DFT results

compound; case; method; remark; result
wurtzite ZnO(10-10), initially bare, with O replaced by 2 Cl at 0.7 per nm²; recoil ejection of ZnCl from the surface, collective outward surface-normal recoil of 7.225 eV on ZnCl with its co-shared ligands, 2 Zn-O, 1 Zn-Cl and 1 Cl-Zn substrate bonds, Zn 1.71 Å below the highest atom, 1.34 nm² cell, 0 K, one trajectory, ejecta = kicked atoms and ligands that came along, less those that separated; r2SCAN molecular dynamics; may be off, as the trajectory didn't conserve energy well; "rise of the departing fragment (at 202.6 fs) 3.52 Å; rise of the departing fragment (at 271.6 fs) 4.03 Å"
initially bare m-HfO2(-111) in which O has been exchanged for S, 3.1 per nm²; recoil ejection of HfS from the surface, collective outward surface-normal recoil of 17.27 eV on HfS with its co-shared ligands, 4 Hf-O, 1 Hf-S and 1 S-Hf substrate bonds, Hf 1.48 Å below the highest atom, 1.31 nm² cell, 0 K, one trajectory, ejecta = kicked atoms and ligands that came along, less those that separated; r2SCAN molecular dynamics; may be off, as the trajectory didn't conserve energy well; "rise of the departing fragment (at 14.43 fs) 0.56 Å; rise of the departing fragment (at 29.12 fs) 1.08 Å; rise of the departing fragment (at 42.4 fs) 1.51 Å; rise of the departing fragment (at 60.1 fs) 2.01 Å; rise of the departing fragment (at 80.83 fs) 2.52 Å; rise of the departing fragment (at 107.83 fs) 3.05 Å"
rearranged amorphous SiO2 with OH, then modified by adding 2.8 HF per nm²; recoil ejection of SiF2 from the surface, single trajectory, 20.83 eV kick to the whole SiF2 group along the outward normal (2 Si-O surface bonds, Si 3.09 Å below the topmost atom), 1.45 nm² cell at 0 K, fragment taken as the kicked atoms with the ligands they carried, less any lost on the way; r2SCAN molecular dynamics; a learned potential made the glass; rise of the departing fragment (at 105.17 fs) 3.50 Å
clean Ge(100)-p(2×2) buckled-dimer surface after addition of 0.8 O atoms per nm²; recoil ejection of Ge from the surface, kick along the outward normal to the Ge atom, which has 2 Ge-Ge and 1 Ge-O bonds to the surface and lies 0.07 Å below the highest atom, 1.28 nm² cell at 0 K, one trajectory after a recoil of 6.258 eV, the departing fragment being the kicked atoms with any ligands that hung on them, less any that have broken away; r2SCAN molecular dynamics; -; "rise of the departing fragment (at 163.88 fs) 3.52 Å; rise of the departing fragment (at 208.88 fs) 4.03 Å"